Calculated properties

vdW-DF3-opt2 run on Ta3Zn2N (P4132, no. 213), P_{N} center, 1-in-4 replacement finished: theoretical HOMO-LUMO gap = 0.000 eV
PBEsol run on NaTlO2 (I41/amd, no. 141), (001)-oriented surface, 9.4 Å thick layer finished: specific surface energy = 0.94 J/m^2
PBEsol run on Ba2Au4AlGe3 (P-4m2), neutral Ba interstitial, 30-atom cell finished: density of states within about 0.4 eV of the Fermi energy = 0.429 states/eV per atom
LDA run on CdZnSi2P4 (I-4), Au substituting for Cd, 1 in 5 finished: theoretical largest gap near E_F = 1.106 eV, theoretical HOMO-LUMO gap = 0.000 eV
LDA run on PdAuAgCu (P4mm, no. 99) finished: theoretical electronic band gap = 0.00 eV
SCAN+rVV10 run on Sc4GaN5 (Immm, no. 71), (010)-oriented surface, 8.9 Å thick layer (remark: doubtful: it includes the strain energy of another functional's geometry) finished: specific surface energy = 1.41 J/m^2
r2SCAN run on LiYCu2P2 (P-3m1) finished: density of states within about 0.2 eV of the Fermi energy = 0.059 states/eV per atom
HSE06+D3(BJ) run on HfTaS2Se2 (P3m1), neutral Se vacancy (next to 3 Hf), 24-atom cell finished: density of states within about 0.4 eV of the Fermi energy = 0.365 states/eV per atom
PBEsol run on Bi2Sn3As6 (Cm, no. 8), Al_{Sn} center (site 3 of 3), 1-in-9 replacement finished: a-axis lattice constant = 7.055 Å, lattice parameter b = 4.071 Å, unit-cell edge length c = 18.63 Å, doped-site bond distance d_avg, averaged over the 6 nearest neighbours = 2.729 Å, lattice volume change on a per-atom basis = -1.670 %
r2SCAN run on Ti5Si (R32, no. 155), (10-10)-oriented surface, 8.6 Å thick layer finished: work function Φ = 3.34 eV
PBEsol+D3(BJ) run on MgZn2S3 (P63mc, no. 186), neutral v_{Zn} center (site 2 of 2), 36-atom supercell, referenced to the pure elements (remark: doubtful: it includes the strain energy of another functional's geometry) finished: formation energy = 4.61 eV
HSE06 run on ThCrS3 (Pnma, no. 62), (001)-oriented surface, 5.8 Å thick layer (remark: not the ground state; doubtful: it includes the strain energy of another functional's geometry) finished: specific surface energy = 0.39 J/m^2
WC run on Sn2Ge3 (Cm, no. 8), neutral O_{i} center, supercell size: 30 atoms, chemical potential limit: Sn-rich (remark: doubtful: it includes the strain energy of another functional's geometry) finished: formation energy = -1.47 eV
TASK run on HgC4N2H4Br2 (C2/m, no. 12), neutral v_{Br} center, 26-site supercell finished: total magnetic moment per cell = 1.001 Bohr magnetons, max. atomic spin moment m_s = 0.401 Bohr magnetons
SevenNet-l3i5 (machine-learned potential) run on SrScSb (P4/nmm), neutral Sr interstitial, 24-atom cell, from the pure elements finished: formation energy = 3.00 eV
r2SCAN+D3(BJ) run on Pd5AuCu4 (Amm2) (remark: doubtful: the cell and its end members may not have kept one structure) finished: ΔH_mix relative to Au3Cu2 (I4/mmm) and Pd3Cu2 (I4/mmm) = -33.48 meV atom⁻¹